{"compound": "gaseous ZrBr2⁻", "system": "doublet, anion of: zirconium dibromide", "method": "r²SCAN-D4//ωB97X-D3(BJ)", "remark": "a ground state's spin is unsure", "electronic energy of the quartet relative to the doublet [eV]": -0.22}
{"compound": "gaseous TiCl(NMe2)⁻", "system": "doublet, anion of: chloro(dimethylamido)titanium", "method": "r²SCAN-D4//ωB97X-D3(BJ)", "remark": "a ground state's spin is unsure", "electronic energy of the quartet relative to the doublet [eV]": -0.03}
{"compound": "gaseous WHF3⁻", "system": "doublet, anion of: trifluorohydridotungsten", "method": "PBE0-D3(BJ)//ωB97X-D3(BJ)", "remark": "a ground state's spin is unsure", "electronic energy of the quartet relative to the doublet [eV]": -0.02}
{"compound": "gaseous Cr(CO)4⁻", "system": "doublet, anion of: tetracarbonylchromium", "method": "PBE0-D3(BJ)//ωB97X-D3(BJ)", "electronic energy of the quartet relative to the doublet [eV]": 0.26}
{"compound": "gaseous IrClBr2⁻", "system": "doublet, anion of: dibromochloroiridium", "method": "r²SCAN-D4//ωB97X-D3(BJ)", "remark": "a ground state's spin is unsure", "electronic energy of the quartet relative to the doublet [eV]": 0.05}
{"compound": "gaseous RuCl3(OH)⁺", "system": "doublet, cation of: trichloro(hydroxo)ruthenium", "method": "ωB97M-V//ωB97X-D3(BJ)", "electronic energy of the quartet relative to the doublet [eV]": 0.41}
{"compound": "gaseous ReO(OH)⁻", "system": "doublet, anion of: hydroxooxorhenium", "method": "r²SCAN-D4//ωB97X-D3(BJ)", "electronic energy of the quartet relative to the doublet [eV]": 0.59}
{"compound": "gaseous Rh(OMe)⁻", "system": "doublet, anion of: methoxorhodium", "method": "ωB97M-V//ωB97X-D3(BJ)", "remark": "a ground state's spin is unsure; spin-contaminated", "electronic energy of the quartet relative to the doublet [eV]": 0.08}
{"compound": "gaseous W(CO)3⁺", "system": "doublet, cation of: tricarbonyltungsten", "method": "r²SCAN-D4//ωB97X-D3(BJ)", "electronic energy of the quartet relative to the doublet [eV]": 0.43}
{"compound": "gaseous IrF(NH2)", "system": "name: amidofluoroiridium", "method": "r²SCAN-D4//ωB97X-D3(BJ)", "remark": "a ground state's spin is unsure", "electronic energy of the quartet relative to the doublet [eV]": 0.15}
{"compound": "gaseous IrHCl", "system": "name: chlorohydridoiridium", "method": "B2GP-PLYP-D3(BJ)//ωB97X-D3(BJ)", "electronic energy of the quartet relative to the doublet [eV]": 0.30}
{"compound": "gaseous Ti(C5Me5)(OMe)⁻", "system": "doublet, anion of: methoxo(pentamethylcyclopentadienyl)titanium", "method": "r²SCAN-D4//ωB97X-D3(BJ)", "remark": "a ground state's spin is unsure; more diffuse functions might bind the anion more", "electronic energy of the quartet relative to the doublet [eV]": -0.07}
{"compound": "gaseous Mo(NtBu)F2⁻", "system": "doublet, anion of: (tert-butylimido)difluoromolybdenum", "method": "PBE0-D3(BJ)//ωB97X-D3(BJ)", "electronic energy of the quartet relative to the doublet [eV]": 0.22}
{"compound": "gaseous RhCl(CO)⁺", "system": "doublet, cation of: carbonylchlororhodium", "method": "r²SCAN-D4//ωB97X-D3(BJ)", "remark": "an electronic state is unsure", "electronic energy of the quartet relative to the doublet [eV]": 0.42}
{"compound": "gaseous RhMeF", "system": "name: fluoro(methyl)rhodium", "method": "r²SCAN-D4//ωB97X-D3(BJ)", "electronic energy of the quartet relative to the doublet [eV]": 0.25}
{"compound": "gaseous Mo(CO)2(CNMe)⁺", "system": "doublet, cation of: dicarbonyl(methyl isocyanide)molybdenum", "method": "r²SCAN-D4//ωB97X-D3(BJ)", "remark": "a ground state's spin is unsure", "electronic energy of the quartet relative to the doublet [eV]": 0.38}
{"compound": "gaseous Mo(CO)3(PF3)⁺", "system": "doublet, cation of: tricarbonyl(trifluorophosphine)molybdenum", "method": "ωB97M-V//ωB97X-D3(BJ)", "electronic energy of the quartet relative to the doublet [eV]": 0.26}
{"compound": "gaseous Ru(NH2)2⁺", "system": "doublet, cation of: diamidoruthenium", "method": "B2GP-PLYP-D3(BJ)//ωB97X-D3(BJ)", "electronic energy of the quartet relative to the doublet [eV]": 0.25}
{"compound": "gaseous FeCpEt(CO)⁻", "system": "doublet, rearranged, anion of: carbonyl(cyclopentadienyl)(ethyl)iron", "method": "r²SCAN-D4//ωB97X-D3(BJ)", "electronic energy of the quartet relative to the doublet [eV]": 0.79}
{"compound": "gaseous IrOCl⁺", "system": "doublet, cation of: chlorooxoiridium", "method": "B2GP-PLYP-D3(BJ)//ωB97X-D3(BJ)", "remark": "spin-contaminated", "electronic energy of the quartet relative to the doublet [eV]": 0.55}
{"compound": "gaseous OsBr4⁺", "system": "doublet, cation of: osmium tetrabromide", "method": "ωB97M-V//ωB97X-D3(BJ)", "electronic energy of the quartet relative to the doublet [eV]": 0.21}
{"compound": "gaseous IrMeF", "system": "name: fluoro(methyl)iridium", "method": "B2GP-PLYP-D3(BJ)//ωB97X-D3(BJ)", "remark": "a ground state's spin is unsure", "electronic energy of the quartet relative to the doublet [eV]": 0.21}
{"compound": "gaseous Ru(C6H6)⁺", "system": "doublet, cation of: (benzene)ruthenium", "method": "r²SCAN-D4//ωB97X-D3(BJ)", "electronic energy of the quartet relative to the doublet [eV]": 0.47}
{"compound": "gaseous IrCl(NH2)", "system": "name: amidochloroiridium", "method": "r²SCAN-D4//ωB97X-D3(BJ)", "remark": "a ground state's spin is unsure", "electronic energy of the quartet relative to the doublet [eV]": 0.07}